DFT results

orthorhombic CuIrPtS4 [Imma]; r2SCAN meta-GGA; formation energy per atom: -0.5 eV per atom
Cs2K3TlI6 [C2/m]; r²SCAN+rVV10; formation energy per atom: -1.5 eV per atom
tetragonal Hf2La3N6 [I4/mmm]; r2SCAN meta-GGA; formation energy per atom: -1.6 eV per atom
orthorhombic AlBaY [Cmcm]; r²SCAN+rVV10; formation energy per atom: -0.2 eV per atom
orthorhombic CaNa2S4Te [Imma]; r2SCAN meta-GGA; formation energy per atom: -1.1 eV per atom
orthorhombic GaIrRuY2 [Imm2]; r2SCAN meta-GGA; formation energy per atom: -0.7 eV per atom
tetragonal Li2NiO4Zr [I-4m2]; r²SCAN+U; formation energy per atom: -2.6 eV per atom
rhombohedral Cl3GeLi [R3m]; r²SCAN+rVV10; formation energy per atom: -1.4 eV per atom
tetragonal AgHg2InTe4 [I-42m]; r²SCAN+rVV10; formation energy per atom: -0.2 eV per atom
orthorhombic BaGa2Te4 [Cccm]; r²SCAN+rVV10; formation energy per atom: -0.9 eV per atom
orthorhombic I2Si2Sr5 [Cmce]; r²SCAN+rVV10; formation energy per atom: -1.0 eV per atom
triclinic B4O12Sc3Tm [P-1]; r2SCAN meta-GGA; formation energy per atom: -3.3 eV per atom
orthorhombic Rh3Y3Zn [Cmcm]; r2SCAN meta-GGA; formation energy per atom: -0.8 eV per atom
cubic F6InLiTl2 [Fm-3m]; r2SCAN meta-GGA; formation energy per atom: -2.6 eV per atom
MgMnTe4 [P21/c]; r²SCAN+rVV10; formation energy per atom: -0.6 eV per atom
orthorhombic C3FeLa3 [Cmcm]; r2SCAN meta-GGA; formation energy per atom: -0.1 eV per atom
orthorhombic AgGeO3 [Pmma]; r²SCAN+rVV10; formation energy per atom: -1.1 eV per atom
tetragonal HoVO4 (holmium vanadate) [I4_1/amd]; r2SCAN meta-GGA; formation energy per atom: -3.3 eV per atom
hexagonal HgI3Ti [P-6c2]; r²SCAN+U+rVV10; formation energy per atom: -0.6 eV per atom
monoclinic NaScP2O7 (sodium scandium pyrophosphate) [P2_1/c]; r2SCAN meta-GGA; formation energy per atom: -2.8 eV per atom
monoclinic ClLuO3Ti [C2/m]; r2SCAN meta-GGA; formation energy per atom: -3.4 eV per atom
tetragonal Fe4P4V5 [I4/m]; r2SCAN meta-GGA; formation energy per atom: -0.6 eV per atom
Zr2Rh3Al9 [C2/c]; r2SCAN meta-GGA; formation energy per atom: -0.9 eV per atom
monoclinic F5NaRbY [C2/c]; r2SCAN meta-GGA; formation energy per atom: -3.7 eV per atom